First-principles data

[PBE] In2MoO6 (001) (P4_2/mnm), 19.3 Å slab: average nearest-neighbor distance ⟨d_NN⟩ = 1.978 Å, film thickness measured between the outermost atomic centers = 17.32 Å, shortest interatomic distance = 1.889 Å
[PBEsol] BaSrZn2O2S2 (Amm2), (010) surface, 3.9 Å film: average nearest-neighbor distance ⟨d_NN⟩ = 2.112 Å, film thickness measured between the outermost atomic centers = 3.436 Å, shortest interatomic distance = 1.860 Å